DFT results

MgPd2Sb2Zr (I-42d) / r²SCAN shifted to the HSE06 gap / theoretical blueshift of the absorption onset from the bandgap: 0.48 eV / photon energy at which the direct absorption coefficient reaches 10 μm⁻¹: 1.22 eV / absorption coefficient at 589 nm from direct transitions: 40 per μm / maximum theoretical PV efficiency for a 0.5-micrometer-thick absorber (direct absorption only): 11.1 %
MgO12Te3W (P2) / r²SCAN shifted to the HSE06 gap / theoretical blueshift of the absorption onset from the bandgap: 0.37 eV / photon energy at which the direct absorption coefficient reaches 10 μm⁻¹: 3.30 eV / absorption coefficient at 589 nm from direct transitions: 0.00 per μm / maximum theoretical PV efficiency for a 0.5-micrometer-thick absorber (direct absorption only): 5.9 %
Li6O12V5 (P1) / r²SCAN+U shifted to the HSE06 gap / theoretical blueshift of the absorption onset from the bandgap: 0.21 eV / photon energy at which the direct absorption coefficient reaches 10 μm⁻¹: 1.52 eV / absorption coefficient at 589 nm from direct transitions: 19 per μm / maximum theoretical PV efficiency for a 0.5-micrometer-thick absorber (direct absorption only): 26.3 %
AgCl4Na (P21/c) / r²SCAN+rVV10 shifted to the HSE06 gap / theoretical blueshift of the absorption onset from the bandgap: 0.19 eV / photon energy at which the direct absorption coefficient reaches 10 μm⁻¹: 2.32 eV / absorption coefficient at 589 nm from direct transitions: 2.3 per μm / maximum theoretical PV efficiency for a 0.5-micrometer-thick absorber (direct absorption only): 20.3 %
K2DyTmSe4 (P2/m) / r²SCAN+rVV10 shifted to the HSE06 gap (remark: 4f levels left out) / theoretical blueshift of the absorption onset from the bandgap: 0.83 eV / photon energy at which the direct absorption coefficient reaches 10 μm⁻¹: 3.65 eV / absorption coefficient at 589 nm from direct transitions: 0.00 per μm / maximum theoretical PV efficiency for a 0.5-micrometer-thick absorber (direct absorption only): 1.0 %
Ag2BaGeSe4 (I222) / r²SCAN+rVV10 shifted to the HSE06 gap / theoretical blueshift of the absorption onset from the bandgap: 1.32 eV / photon energy at which the direct absorption coefficient reaches 10 μm⁻¹: 2.92 eV / absorption coefficient at 589 nm from direct transitions: 0.73 per μm / maximum theoretical PV efficiency for a 0.5-micrometer-thick absorber (direct absorption only): 10.6 %
GeKSe3Tl (C2/m) / r²SCAN+rVV10 shifted to the HSE06 gap / theoretical blueshift of the absorption onset from the bandgap: 0.39 eV / photon energy at which the direct absorption coefficient reaches 10 μm⁻¹: 2.53 eV / absorption coefficient at 589 nm from direct transitions: 0.00 per μm / maximum theoretical PV efficiency for a 0.5-micrometer-thick absorber (direct absorption only): 14.0 %
BaAgCmTe3 (Cmcm) / r²SCAN+rVV10 shifted to the HSE06 gap / theoretical blueshift of the absorption onset from the bandgap: 0.62 eV / photon energy at which the direct absorption coefficient reaches 10 μm⁻¹: 2.57 eV / absorption coefficient at 589 nm from direct transitions: 1.3 per μm / maximum theoretical PV efficiency for a 0.5-micrometer-thick absorber (direct absorption only): 16.1 %
GeK2Se3 (C2/m) / r²SCAN+rVV10 shifted to the HSE06 gap / theoretical blueshift of the absorption onset from the bandgap: 0.45 eV / photon energy at which the direct absorption coefficient reaches 10 μm⁻¹: 3.38 eV / absorption coefficient at 589 nm from direct transitions: 0.00 per μm / maximum theoretical PV efficiency for a 0.5-micrometer-thick absorber (direct absorption only): 7.9 %
Ba2BiOSbSr2 (I4mm) / r²SCAN+rVV10 shifted to the HSE06 gap / theoretical blueshift of the absorption onset from the bandgap: 0.02 eV / photon energy at which the direct absorption coefficient reaches 10 μm⁻¹: 2.37 eV / absorption coefficient at 589 nm from direct transitions: 7.5 per μm / maximum theoretical PV efficiency for a 0.5-micrometer-thick absorber (direct absorption only): 30.3 %
TaVCo2Sn2 (Pm) / r²SCAN shifted to the HSE06 gap / theoretical blueshift of the absorption onset from the bandgap: 0.32 eV / photon energy at which the direct absorption coefficient reaches 10 μm⁻¹: 1.82 eV / absorption coefficient at 589 nm from direct transitions: 80 per μm / maximum theoretical PV efficiency for a 0.5-micrometer-thick absorber (direct absorption only): 23.7 %
Cu2HgSe4Si (Pmn21) / r²SCAN shifted to the HSE06 gap / theoretical blueshift of the absorption onset from the bandgap: 0.07 eV / photon energy at which the direct absorption coefficient reaches 10 μm⁻¹: 2.08 eV / absorption coefficient at 589 nm from direct transitions: 10 per μm / maximum theoretical PV efficiency for a 0.5-micrometer-thick absorber (direct absorption only): 30.2 %
Ba2GeP2 (P21/c) / r²SCAN+rVV10 shifted to the HSE06 gap / theoretical blueshift of the absorption onset from the bandgap: 0.28 eV / photon energy at which the direct absorption coefficient reaches 10 μm⁻¹: 1.63 eV / absorption coefficient at 589 nm from direct transitions: 15 per μm / maximum theoretical PV efficiency for a 0.5-micrometer-thick absorber (direct absorption only): 23.3 %
AgCuP2Rb4 (C2/m) / r²SCAN+rVV10 shifted to the HSE06 gap / theoretical blueshift of the absorption onset from the bandgap: 0.41 eV / photon energy at which the direct absorption coefficient reaches 10 μm⁻¹: 2.59 eV / absorption coefficient at 589 nm from direct transitions: 0.49 per μm / maximum theoretical PV efficiency for a 0.5-micrometer-thick absorber (direct absorption only): 17.8 %
CuSc2SbO6 (R3) / r²SCAN shifted to the HSE06 gap / theoretical blueshift of the absorption onset from the bandgap: 0.32 eV / photon energy at which the direct absorption coefficient reaches 10 μm⁻¹: 3.31 eV / absorption coefficient at 589 nm from direct transitions: 0.00 per μm / maximum theoretical PV efficiency for a 0.5-micrometer-thick absorber (direct absorption only): 5.8 %
CrHPS (R3m) / r²SCAN+rVV10 shifted to the HSE06 gap / theoretical blueshift of the absorption onset from the bandgap: 0.00 eV / photon energy at which the direct absorption coefficient reaches 10 μm⁻¹: 1.22 eV / absorption coefficient at 589 nm from direct transitions: 19 per μm / maximum theoretical PV efficiency for a 0.5-micrometer-thick absorber (direct absorption only): 33.3 %
CaCuSe3Tm (Cmcm) / r²SCAN shifted to the HSE06 gap (remark: 4f levels left out) / theoretical blueshift of the absorption onset from the bandgap: 0.75 eV / photon energy at which the direct absorption coefficient reaches 10 μm⁻¹: 3.57 eV / absorption coefficient at 589 nm from direct transitions: 0.00 per μm / maximum theoretical PV efficiency for a 0.5-micrometer-thick absorber (direct absorption only): 9.9 %
C18H12Cl2N2O4 (P-1) / r²SCAN+rVV10 shifted to the HSE06 gap / theoretical blueshift of the absorption onset from the bandgap: 0.22 eV / photon energy at which the direct absorption coefficient reaches 10 μm⁻¹: 2.77 eV / absorption coefficient at 589 nm from direct transitions: 0.00 per μm / maximum theoretical PV efficiency for a 0.5-micrometer-thick absorber (direct absorption only): 11.7 %
TaNbRu2Sb2 (Pm) / r²SCAN shifted to the HSE06 gap / theoretical blueshift of the absorption onset from the bandgap: 1.16 eV / photon energy at which the direct absorption coefficient reaches 10 μm⁻¹: 2.41 eV / absorption coefficient at 589 nm from direct transitions: 0.36 per μm / maximum theoretical PV efficiency for a 0.5-micrometer-thick absorber (direct absorption only): 8.8 %
Ta2VO6 (P-31m) / r²SCAN+U shifted to the HSE06 gap / theoretical blueshift of the absorption onset from the bandgap: 0.00 eV / photon energy at which the direct absorption coefficient reaches 10 μm⁻¹: 2.51 eV / absorption coefficient at 589 nm from direct transitions: 0.00 per μm / maximum theoretical PV efficiency for a 0.5-micrometer-thick absorber (direct absorption only): 13.2 %
CaCu2Se4Si (I-42m) / r²SCAN shifted to the HSE06 gap / theoretical blueshift of the absorption onset from the bandgap: 0.34 eV / photon energy at which the direct absorption coefficient reaches 10 μm⁻¹: 3.30 eV / absorption coefficient at 589 nm from direct transitions: 0.00 per μm / maximum theoretical PV efficiency for a 0.5-micrometer-thick absorber (direct absorption only): 9.1 %
wurtzite ZnO (P63mc) / r²SCAN shifted to the HSE06 gap / theoretical blueshift of the absorption onset from the bandgap: 0.01 eV / photon energy at which the direct absorption coefficient reaches 10 μm⁻¹: 3.20 eV / absorption coefficient at 589 nm from direct transitions: 0.00 per μm / maximum theoretical PV efficiency for a 0.5-micrometer-thick absorber (direct absorption only): 11.5 %
CaO8Pu2Sc (Pmmn) / r²SCAN shifted to the HSE06 gap / theoretical blueshift of the absorption onset from the bandgap: 0.05 eV / photon energy at which the direct absorption coefficient reaches 10 μm⁻¹: 2.78 eV / absorption coefficient at 589 nm from direct transitions: 0.00 per μm / maximum theoretical PV efficiency for a 0.5-micrometer-thick absorber (direct absorption only): 8.9 %
CsAgOsBr6 (P312) / r²SCAN+rVV10 shifted to the HSE06 gap / theoretical blueshift of the absorption onset from the bandgap: 0.02 eV / photon energy at which the direct absorption coefficient reaches 10 μm⁻¹: 1.30 eV / absorption coefficient at 589 nm from direct transitions: 6.9 per μm / maximum theoretical PV efficiency for a 0.5-micrometer-thick absorber (direct absorption only): 28.0 %
CsPaP2 (R-3m) / r²SCAN+rVV10 shifted to the HSE06 gap / theoretical blueshift of the absorption onset from the bandgap: 0.09 eV / photon energy at which the direct absorption coefficient reaches 10 μm⁻¹: 2.22 eV / absorption coefficient at 589 nm from direct transitions: 2.9 per μm / maximum theoretical PV efficiency for a 0.5-micrometer-thick absorber (direct absorption only): 19.9 %
Cl8IPa2 (C2/m) / r²SCAN+rVV10 shifted to the HSE06 gap / theoretical blueshift of the absorption onset from the bandgap: 0.02 eV / photon energy at which the direct absorption coefficient reaches 10 μm⁻¹: 0.86 eV / absorption coefficient at 589 nm from direct transitions: 0.33 per μm / maximum theoretical PV efficiency for a 0.5-micrometer-thick absorber (direct absorption only): 12.0 %
C17H17N3OS (P-1) / r²SCAN+rVV10 shifted to the HSE06 gap / theoretical blueshift of the absorption onset from the bandgap: 0.04 eV / photon energy at which the direct absorption coefficient reaches 10 μm⁻¹: 3.05 eV / absorption coefficient at 589 nm from direct transitions: 0.00 per μm / maximum theoretical PV efficiency for a 0.5-micrometer-thick absorber (direct absorption only): 3.2 %
GaMoO6Sb (P42nm) / r²SCAN shifted to the HSE06 gap / theoretical blueshift of the absorption onset from the bandgap: 0.13 eV / photon energy at which the direct absorption coefficient reaches 10 μm⁻¹: 2.07 eV / absorption coefficient at 589 nm from direct transitions: 16 per μm / maximum theoretical PV efficiency for a 0.5-micrometer-thick absorber (direct absorption only): 20.0 %
HoITe (Pmmn) / r²SCAN+rVV10 shifted to the HSE06 gap (remark: 4f levels left out) / theoretical blueshift of the absorption onset from the bandgap: 0.82 eV / photon energy at which the direct absorption coefficient reaches 10 μm⁻¹: 3.00 eV / absorption coefficient at 589 nm from direct transitions: 0.00 per μm / maximum theoretical PV efficiency for a 0.5-micrometer-thick absorber (direct absorption only): 5.4 %
AgSbS2 (P2/c) / r²SCAN shifted to the HSE06 gap / theoretical blueshift of the absorption onset from the bandgap: 0.12 eV / photon energy at which the direct absorption coefficient reaches 10 μm⁻¹: 1.85 eV / absorption coefficient at 589 nm from direct transitions: 15 per μm / maximum theoretical PV efficiency for a 0.5-micrometer-thick absorber (direct absorption only): 29.9 %
CoLa4O8 (C2/c) / r²SCAN+U shifted to the HSE06 gap / theoretical blueshift of the absorption onset from the bandgap: 0.25 eV / photon energy at which the direct absorption coefficient reaches 10 μm⁻¹: 3.16 eV / absorption coefficient at 589 nm from direct transitions: 0.00 per μm / maximum theoretical PV efficiency for a 0.5-micrometer-thick absorber (direct absorption only): 6.3 %
ScTiRuO6 (P-31c) / r²SCAN shifted to the HSE06 gap / theoretical blueshift of the absorption onset from the bandgap: 0.06 eV / photon energy at which the direct absorption coefficient reaches 10 μm⁻¹: 2.68 eV / absorption coefficient at 589 nm from direct transitions: 0.00 per μm / maximum theoretical PV efficiency for a 0.5-micrometer-thick absorber (direct absorption only): 11.6 %